DFT results

compound, symmetry, method, remark, energy of formation [eV per atom], measured
MgAuO₂, "C2/m, no. 12", HSE06, -, -1.10, -
Pb₂SnS₂Te, "P3̄m1, no. 164", r2SCAN, -, -0.51, -
AgCs₂GaF₆, "P3̄m1, no. 164", PET-MAD-S 1.6 (machine-learned potential), -, -2.67, -
HfZrTi₂N₂, "Pm, no. 6", r2SCAN+SOC, -, -1.37, -
SrMgGa2, Fm-3m, HSE06, -, -0.26, -
Pb3Si5, Cm, PBEsol, -, 0.35, -
AgSn, "Amm2, no. 38", LDA, doubtful: it includes the strain energy of another functional's geometry, 0.13, -
In₂CO, "I4̄2d, no. 122", r2SCAN, -, -0.32, -
Cu₂Al, "P3̄m1, no. 164", HSE06, -, -0.22, Cu2Al (γ): formation enthalpy -68.9 kJ/mol
Mg₂Hf₂Ti, "I4/mmm, no. 139", r2SCAN, -, 0.02, -
HfTa₂CN₂, "I4mm, no. 107", HSE06, -, -1.16, -
Ti₄AlAsN₂, "P6̄m2, no. 187", r2SCAN, -, -1.34, -
TaNiCo3Cu, R3m, MACE-MPA-0 (machine-learned potential), -, -0.02, -
Hg₃S₂Se, "Immm, no. 71", PBEsol, -, -0.09, -
PtAl₇, "Fm3̄m, no. 225", HSE06, doubtful: it includes the strain energy of another functional's geometry, -0.29, -
La₂Cu₂GeSn, "P6̄m2, no. 187", SG4, -, -0.65, -
LaAg₂, "I4/mmm, no. 139", HSE06, -, -0.26, -
In2Ga2SbAs3, P4mm, PET-OMAD-S (machine-learned potential), -, -0.01, -
Sr₂LuBiO₆, "Fm3̄m, no. 225", HSE06, -, -2.43, -
Zr₃WN₄, "Pmm2, no. 25", PET-OMat-S (machine-learned potential), -, -1.34, -
Sr₂MgB₂O₆, "C2/m, no. 12", r2SCAN+D3(BJ)-ATM, -, -3.09, -
K₂Li₄BiAs, "Pmm2, no. 25", optPBE-vdW, -, -0.59, -
LiSi₂P₃, "Imm2, no. 44", r2SCAN, -, -0.37, -
LaPdGa₂Si, "I4mm, no. 107", LDA, -, -0.81, -
TaTiSi, Fmmm, SOGGA, -, -0.75, -
Au₂Al₂Se₃Te, "C2, no. 5", r2SCAN+D3(BJ)-ATM, doubtful: it includes the strain energy of another functional's geometry, -0.50, -
NbPt4, I4/m, LDA, doubtful: it includes the strain energy of another functional's geometry, -0.52, -
Si₃GeN₄O₂, "P1, no. 1", BLYP, doubtful: it includes the strain energy of another functional's geometry, -1.29, -
HfZr₂Pt₃Ni₃Zn₃, "Imm2, no. 44", HSE06, -, -0.71, -
Ir₄Cu₃, "R3, no. 146", r2SCAN, -, 0.10, -
NaLa2C3O9F, P-6m2, r2SCAN+D3(BJ), -, -2.60, -
HfSiSe4, I41/amd, r2SCAN, -, -0.84, -